Simulation summary

* monoclinic Al5InAs5P (space group No. 8): PBEsol+D3 (remark: doubtful: it includes the strain energy of another functional's geometry) mixing enthalpy with respect to Cm In6As5P and Cm Al6As5P 3.389 meV per atom